At the CCSD(T)//ωB97X-D3(BJ) level, the gas-phase dissociative electron attachment e⁻ + PHMe → PMe + H⁻ (remark: not checked against measurements) shows a thermochemical threshold energy at 0 K of 2.44 eV.

At the rev-vdW-DF2 level, Hf2Al in I4/mcm, tetragonal shows a highest phonon frequency, without LO-TO splitting of 421 cm-1, a zero-point energy of 0.031 eV/atom and a vibrational entropy at 298 K per mole of formula units of 108.8 J/(mol K).

At the r²SCAN level, a Zn atom (neighbours O at 1.92, 1.98 and 2.03 Å; H at 1.71 Å; nearest metal In at 2.88 Å; 1.71 Å from the defect) at an O vacancy holding one H (charge +1; as H on metal; the missing O was bonded to 2 In, 1 Ga and 1 Zn; nearest metals Zn at 2.0 Å, In at 2.1 Å, Ga at 2.3 Å, In at 2.5 Å and Zn at 3.2 Å) in amorphous 3:1:2 indium-gallium-zinc oxide (remark: not checked against measurements; a learned potential made the glass; without the cell's charged background, about 0.2 eV higher per unit of positive charge; with the core hole its sign may differ) shows an initial-state Zn 1s binding-energy shift (relative to its element's mean in the defect-free film) of 0.84 eV and an initial-state Zn 1s binding-energy shift (relative to the same atom without the defect) of 0.58 eV.

According to r2SCAN molecular dynamics, one impact of a neutral 5 eV Cl atom on bare Si(100) p(2x2) slab with tilted dimers (at normal incidence, aiming point 0.1 Å from the highest Si atom, line of incidence 0.10 Å from surface Si and 1.82 Å from Si at a depth of 1.4 Å, substrate at 0 K, depths relative to the highest substrate atom, positive into the substrate) (remark: one trajectory, not a mean) has a depth of the projectile (at 109.2 fs) of -0.78 Å, a depth of the projectile (at 148.2 fs) of -0.23 Å, a depth of the projectile (at 205 fs) of -0.88 Å, a depth of the projectile (at 245.8 fs) of -1.59 Å, a depth of the projectile (at 269.8 fs) of -1.77 Å and a depth of the projectile (at 329.8 fs) of -1.88 Å.

At the HISS level, nitrogen incorporated in place of oxygen in an amorphous oxide of In, Ga and Zn in the atomic ratio 1:4:1 (O site originally coordinated by three Ga atoms at 1.85, 1.91 and 2.01 Å) (remark: a learned potential made the glass; not checked against measurements, and a related check on crystals missed; a single hole may be bound too weakly; one site in one model) shows a transition level below conduction band (+1/0) of 0.66 eV, a transition level below conduction band (0/-1) of 1.24 eV, a transition level above valence band (+1/0) of 2.97 eV and a transition level above valence band (0/-1) of 2.39 eV.

At the HISS level, W replacing In in InGaZnO4 in P2/m, monoclinic (cation-ordered model, 6-fold O-coordinated In site, mean neighbour distance 2.19 Å, spin moment 1 μB at charge +2 and 2 μB at charge +1) (remark: such values missed their lab check) shows an emission width at 0 K (hole capture at charge +1) of 0.51 eV.

At the r2SCAN ΔSCF level, an O atom (neighbours Ga at 1.84 Å (which has 4 O), In at 2.13 Å (6 O), In at 2.19 Å (6 O); 2.58 Å from the defect) at interstitial H (charge -1; as H on metal; nearest metals In at 1.8 Å, Ga at 2.6 Å, Zn at 2.7 Å, Zn at 2.7 Å and In at 2.7 Å) in amorphous In-Ga-Zn oxide (In:Ga:Zn = 2:1:1) (remark: not checked against measurements; a learned potential made the glass; usually not the lowest form at this charge; includes a lasting rearrangement of the glass; without the cell's charged background, about 0.2 eV higher per unit of positive charge) shows a core-level O 1s binding-energy shift (relative to its element's mean in the defect-free film) of -0.59 eV.

At the r2SCAN+rVV10 level, wurtzite Al0.67Sc0.33N alloyed with Y at 8.33% of the cation sites ((0001) epitaxial film, biaxial strain of +2%, alloy modelled by one Al28Sc16Y4N48 SQS, spatially uniform P reversal passing through hexagonal BN-like layers) (remark: not checked against measurements) shows a switching barrier of 117.7 meV per formula unit and an energy of the reversed state relative to the start, with the dopants left in place of 3.1 meV per formula unit.

At the r2SCAN+rVV10 level, dicarbonyl(methylcyclopentadienyl)(nitrosyl)molybdenum adsorbed on a full inhibitor layer of acetylacetone (enol) (bound by Hacac + OH* → C5H7O2* + H2O; 3.6 per nm²) on amorphous Al2O3 with 7.2 OH per nm² (1.11 nm² cell) (remark: not checked against measurements; one patch of a glass that a learned potential made; the slab has a lower form) shows a molecular adsorption energy (negative if bound) of -0.64 eV.

At the CCSD(T)//ωB97X-D3(BJ) level, electron attachment to an isolated C3H6 molecule with dissociation into neutral C2H3 and the CH3⁻ anion (parent molecule: propene) (remark: not checked against measurements) shows a thermochemical threshold energy at 0 K of 4.22 eV.

According to r2SCAN+rVV10, benzotriazole adsorbed on bare NiSi(010), in the setting Pnma, whose b is the shortest axis (molecularly adsorbed at 0.89 per nm²) (remark: the thin slab distorts; the surface is metastable, as it has a lower form) has a shortest bond from adsorbate N to surface Ni of 2.13 Å, a shortest bond from adsorbate N to surface Si of 1.80 Å, a largest change in N-N bond length on adsorption of 0.134 Å, a largest change in C-N bond length on adsorption of 0.074 Å and a largest change in C-C bond length on adsorption of -0.016 Å.

According to rev-vdW-DF2, one hydrogen atom incorporated on the aluminum sublattice of IrAl at 2.2 Å below the Al/Ir-terminated (110) face (H sits at the side of the vacancy, whose formation is included) has a height of H above the clean surface's top atoms of -1.32 Å, a displacement of H from the lattice site of 0.92 Å, a distance from H to the nearest Ir of 1.76 Å, a Bader charge of H of -0.05 e and a largest displacement of a host atom of 0.12 Å.